First-principles data

B<sub>3</sub>S<sub>10</sub>Tl<sub>3</sub> (space group No. 2) by r²SCAN → electron density of states mass 0.97 m_e, effective density of conduction states at 300 K 2.4e+19 per cm³, distance to the next conduction band 0.11 eV, hole mass 2.3 m_e, hole density of states mass 3.1 m_e, effective density of valence states at 300 K 1.4e+20 per cm³